DFT results

## intermetallic MoW2Co [Ama2]
HSE06 hybrid DFT results
volume: 14.7 Å³ per atom

## HfTeH2 [R-3m]
rVV10 results
volume: 15.0 Å³ per atom

## ordered AlPSe2.5S0.5 [Cm]
r2SCAN+D3(BJ) results
highest zone-centre vibration of the computed cell: 484.2 cm⁻¹
energy of mixing from AlPSe3 and AlPS3 in the C2/m structure: 34.06 meV/atom

## ZrHfPbCaO6 [Cm]
HSE06 hybrid DFT results
formation energy: -2.97 eV per atom

## intermetallic PdCu2 [C2/m], -1.2% uniaxial strain along [100]
MACE-MPA-0 (machine-learned potential) results
energy relative to the unstrained cell: 0.524 meV/atom
uniaxial stress, positive in tension: -1.005 GPa

## Al5P3BiSb [R3m], +1.8% shear strain between [1-100] and [0001]
PET-MAD-S 1.6 (machine-learned potential) results
remark: without LO-TO splitting
highest zone-center phonon: 449 cm⁻¹

## MoP2 (molybdenum phosphide) [C2/m]
vdW-DF results
density of states within about 0.2 eV of the Fermi level: 0.250 states/eV per atom

## KC2S2 [I4/mmm]
MS0 results
volume: 25.2 Å³ per atom

## ordered LiAlSe1.5Te0.5 [C2]
DFT-LDA results
hole mass (harmonic mean over directions): 0.517 m_e

## CaAg2Se2 [P-3m1]
vdW-DF2 results
elastic constant C13: 31.54 GPa
elastic constant C33: 68.40 GPa
elastic constant C44: 18.47 GPa
Poisson's ratio (Hill average): 0.322
longitudinal speed of sound in a polycrystal: 3.570 km/s
transverse speed of sound in a polycrystal: 1.829 km/s

## TeAsCl [P63mc], +2.4% uniaxial strain along [1-100]
HSE06+D3 results
lattice constant a: 3.935 Å
lattice constant c: 12.30 Å
density: 4.864 g/cm³
mean distance to the nearest neighbour: 2.747 Å
shortest distance from Te to its first shell of neighbours: 2.739 Å
longest distance from Te to its first shell of neighbours: 2.761 Å

## ordered CaIn1.5Ga0.5Te4 [Pm], +1.2% biaxial strain in the (010) plane
HSE06 hybrid DFT results
lowest optical phonon at the zone centre (negative if imaginary): 20.86 cm⁻¹